{"formula": "ThSi2-type YSi2", "sg": "I41/amd", "case": "r2SCAN structure", "xc": "HSE06", "⟨vF⟩ [×10⁵ m/s]": 8.58}
{"formula": "AuLuSi", "sg": "P6̄m2, no. 187", "case": "r2SCAN structure", "xc": "LAK", "⟨vF⟩ [×10⁵ m/s]": 6.43}
{"formula": "GaNb₂C MAX phase", "case": "r2SCAN structure", "xc": "PBEsol", "⟨vF⟩ [×10⁵ m/s]": 5.35}
{"formula": "Nb₂Se", "sg": "C2/m, no. 12", "case": "r2SCAN structure, axes b < c < a", "xc": "r2SCAN+SOC", "⟨vF⟩ [×10⁵ m/s]": 3.00}
{"formula": "Mo₂Lu₂C₃", "sg": "C2/m, no. 12", "case": "r2SCAN structure, axes b < c < a", "xc": "HSE06", "⟨vF⟩ [×10⁵ m/s]": 5.07}
{"formula": "Zr2Zn", "sg": "I4/mmm", "case": "r2SCAN structure", "xc": "r2SCAN+SOC", "remark": "the lattice has imaginary phonons at 295 K in one or more functionals", "⟨vF⟩ [×10⁵ m/s]": 4.01}
{"formula": "PbAu₂Ca₂", "sg": "P4/mbm, no. 127", "case": "r2SCAN structure", "xc": "r2SCAN+SOC", "⟨vF⟩ [×10⁵ m/s]": 7.39}
{"formula": "BaAl2Ge2", "sg": "I4/mmm", "case": "r2SCAN structure", "xc": "PBEsol", "⟨vF⟩ [×10⁵ m/s]": 5.66}
{"formula": "CoNb₄P", "sg": "P4/mcc, no. 124", "case": "r2SCAN structure", "xc": "LAK", "⟨vF⟩ [×10⁵ m/s]": 2.48}
{"formula": "Ca2Pt2Cd", "sg": "Immm", "case": "r2SCAN structure, axes a < b < c", "xc": "r2SCAN+SOC", "⟨vF⟩ [×10⁵ m/s]": 7.17}
{"formula": "TaRu", "sg": "P4/mmm", "case": "r2SCAN structure", "xc": "r2SCAN+SOC", "remark": "the lattice has imaginary phonons at 295 K in one or more functionals", "⟨vF⟩ [×10⁵ m/s]": 5.78}
{"formula": "AgZr₅Sb₃", "sg": "P6₃/mcm, no. 193", "case": "r2SCAN structure", "xc": "LAK", "⟨vF⟩ [×10⁵ m/s]": 3.85}
{"formula": "Ga₃Lu", "sg": "Pm3̄m, no. 221", "case": "r2SCAN structure", "xc": "r²SCAN", "⟨vF⟩ [×10⁵ m/s]": 10.4}
{"formula": "La₄B₂CI₅", "sg": "C2/m, no. 12", "case": "r2SCAN structure, axes b < c < a", "xc": "LAK", "remark": "without dispersion, so weakly bound layers or chains may lie too far apart", "⟨vF⟩ [×10⁵ m/s]": 5.52}
{"formula": "SnGaSr", "sg": "P6₃/mmc, no. 194", "case": "r2SCAN structure", "xc": "r²SCAN", "⟨vF⟩ [×10⁵ m/s]": 5.29}
{"formula": "CuZrGeAs", "sg": "P4/nmm, no. 129", "case": "r2SCAN structure", "xc": "LAK", "⟨vF⟩ [×10⁵ m/s]": 7.33}
{"formula": "hexagonal Laves phase Be₂Mo", "case": "r2SCAN structure", "xc": "HSE06", "⟨vF⟩ [×10⁵ m/s]": 4.90}
{"formula": "Ru₅Ta₃B₂", "sg": "P4/mbm, no. 127", "case": "r2SCAN structure", "xc": "r2SCAN+SOC", "⟨vF⟩ [×10⁵ m/s]": 5.65}
{"formula": "Pt₃Nb₅O", "sg": "P6₃/mcm, no. 193", "case": "r2SCAN structure", "xc": "r²SCAN", "⟨vF⟩ [×10⁵ m/s]": 3.19}
{"formula": "OsNbTe₄", "sg": "Pmn2₁, no. 31", "case": "r2SCAN structure, axes a < b < c", "xc": "HSE06", "remark": "without dispersion, so weakly bound layers or chains may lie too far apart", "⟨vF⟩ [×10⁵ m/s]": 3.47}
{"formula": "PtMgSr", "sg": "Pnma, no. 62", "case": "r2SCAN structure, axes b < a < c", "xc": "r²SCAN", "⟨vF⟩ [×10⁵ m/s]": 6.72}
{"formula": "TiBaSe₃", "sg": "P6₃/mmc, no. 194", "case": "r2SCAN structure", "xc": "r²SCAN", "remark": "without dispersion, so weakly bound layers or chains may lie too far apart", "⟨vF⟩ [×10⁵ m/s]": 3.09}
{"formula": "AlLa", "sg": "Cmcm, no. 63", "case": "r2SCAN structure, axes c < b < a", "xc": "PBEsol", "⟨vF⟩ [×10⁵ m/s]": 4.01}
{"formula": "NiPt₂Ge", "sg": "Fmmm, no. 69", "case": "r2SCAN structure, axes a < b < c", "xc": "LAK", "⟨vF⟩ [×10⁵ m/s]": 2.78}